Compound  Space group  Case  Theory  min. optical phonon freq. at Γ (imag. as negative) [cm^-1]
CaHBr (calcium hydride bromide)  No. 129  -1% (001) biaxial strain  PBE+D3(BJ)  82.79